maleevite (BaSi2B2O8), (010) surface plane by DFT-r2SCAN → surface energy 0.88 J/m2
In32Sb2Te15S31 in Pmm2 by HSEsol → calculated band gap 1.95 eV
KLi2Ti4Si8O24 in P-1 by DFT-r2SCAN → formation energy -2.99 eV/atom
Nb12NiSi5 in I422 by DFT-r2SCAN → volume 16.2 Å³/atom
HoNiSi2 in Cmcm, no. 63 by DFT-r2SCAN → density 7.31 g/cm³, energy above competing phases -28 meV/atom, states at Fermi level 0.33 per eV per atom
CsSi (cesium monosilicide) in I-42m, no. 121 by r²SCAN+rVV10 → magnetic moment 0.00 μB/atom
Cs6Pb5GaBr18 in P-1, no. 2, (10-1) surface plane by r²SCAN+rVV10 (remark: perhaps lowered by a distortion) → surface energy 0.21 J/m2
Rb3Pd9Ge4Si2 in Imma by DFT-r2SCAN → density 7.55 g/cm³, energy above competing phases 43 meV/atom, cohesive energy 4.02 eV/atom, states at Fermi level 0.16 per eV per atom
Ca3ZnGe3 in C2/m, no. 12 by DFT-r2SCAN → formation energy -0.67 eV/atom
ZnCN2 (zinc carbodiimide) in I-4m2, no. 119 by a calculation of effective masses (r²SCAN on HSE06's structure, without spin-orbit coupling) → distance from the electrons' edge to the other spin's 0.00 eV, electrons' distance to the next band at their edge 3.48 eV, holes' least distance to the next band, among the states near their edge 0.00 eV, hole mass in the lightest direction 0.53 mₑ, hole mass in the heaviest direction 1.43 mₑ, distance from the holes' edge to the other spin's 0.00 eV
Li2BaMg2Si2 in R-3m, (0001) surface by r²SCAN+rVV10 → work function 1.62 eV
LiZn2AlS4 in Pmn21, no. 31 by DFT-r2SCAN → shear modulus 30 GPa, Young's modulus 76 GPa
MgNiPt3O8 in R-3m, no. 166 by r²SCAN+U → bulk modulus 101 GPa
Ca2HfZrO6 in R3, no. 146 by DFT-r2SCAN → static dielectric constant 21.1
KPtGa6 in P4/nmm, no. 129, (101) surface plane by DFT-r2SCAN → surface energy 0.78 J/m2
BeSi3As2 in I-4m2, no. 119 by HSE06 with spin-orbit coupling → excess of the least direct gap over the band gap by HSE06 with spin-orbit coupling 0.00 eV, narrowing of HSE06's band gap by spin-orbit coupling 0.06 eV
ThSb3N in P21/m by DFT (LDA) → shear modulus 31 GPa, Young's modulus 81 GPa
Na18MnV5Cl36 in P2, no. 3 by DFT-HSE06 → density 2.12 g/cm³, energy above competing phases 22 meV/atom
Hf3Al in I4/mmm, no. 139 by DFT-r2SCAN → formation energy -0.23 eV/atom
rock-salt GaN in Fm-3m by DFT-HSE06 → complexity factor of the holes in HSE06 26.9, hole mass in HSE06, in the lightest direction 0.60 mₑ, hole mass in HSE06, in the heaviest direction 0.60 mₑ, least vertical distance from the holes' band to the next, near its edge, in HSE06 1.08 eV, assured complexity factor of the holes in HSE06 26.9, assured density-of-states mass of the holes in HSE06 5.40 mₑ
Hf5Zr2N2 in C2/m, (10-1) surface by DFT-r2SCAN → surface energy 1.86 J/m2
Cd2BeSiO4 in I-42m, no. 121 by DFT-PBEsol → volume 11.8 Å³/atom
MoGeSi in I4mm, no. 107, H at an interstitial site by DFT-r2SCAN → binding energy of one added H atom -1.13 eV, volume that one added H atom takes up 3.6 Å³, change of the cell's net moment with one H atom added 0.00 μB
CsRh4ZnGaAs2 in P4/mmm by DFT-r2SCAN → density 7.90 g/cm³, cohesive energy 4.22 eV/atom, states at Fermi level 0.489 per eV per atom